Calculated properties

We ran MACE-MPA-0 (machine-learned potential) on ordered Mg$_{0.2}$Cd$_{0.4}$Zn$_{0.4}$Se in R3m, No. 160 (remark: without LO-TO splitting) and found that its highest zone-center phonon is 296 cm⁻¹.
We ran PBEsol on NiSiZr in Imm2, No. 44 (remark: without LO-TO splitting) and found that its highest zone-center phonon is 404 cm⁻¹.
When BaPt$_{2}$Zn$_{2}$ in I4/mmm, No. 139 is calculated with PBEsol (remark: without LO-TO splitting), the highest zone-center phonon is 173 cm⁻¹.
We ran PBEsol on Ca$_{4}$NSn$_{2}$ in I4$_{1}$/amd, No. 141 (remark: without LO-TO splitting) and found that its highest zone-center phonon is 387 cm⁻¹.
When ScSiTi in P4/nmm, No. 129 is calculated with optPBE-vdW (remark: without LO-TO splitting), the highest zone-center phonon is 314 cm⁻¹.
We ran PET-OMat-S (machine-learned potential) on Bi$_{2}$GeZr$_{6}$ in P-62m, No. 189 (remark: without LO-TO splitting) and found that its highest zone-center phonon is 277 cm⁻¹.
When Y2PdGa in Fm-3m is calculated with LDA (remark: without LO-TO splitting), the highest zone-center phonon is 162 cm⁻¹.
We ran r2SCAN on CoFe$_{2}$Pt in I-4m2, No. 119 (remark: without LO-TO splitting) and found that its highest zone-center phonon is 283 cm⁻¹.